Computed values

| Formula | Space group | System | Method | Calculated energy band gap [eV] | experiment |
|---|---|---|---|---|---|
| RbNiO2 | Pna2_1 | - | r²SCANh | 2.4 | - |
| PbO | R3m | - | HSE | 0.8 | PbO (phase not stated): band gap 2.8 eV |
| InBF4 | I4_1/a | - | GGA-PBE | 4.7 | - |
| scheelite-type KReO4 | - | - | DD-r²SCANH with spin-orbit coupling | 7.8 | - |
| CaGeO3 | C2/c | - | r²SCANh | 4.8 | - |
| Ba3P14 | Pm | - | HSE | 1.4 | - |
| CaO2 | Immm | start: HSE06 | GW (G₀W₀@HSE06) | 6.1 | - |
| MoCr2C2 | Pnma | - | GGA-PBE | 0.0 | - |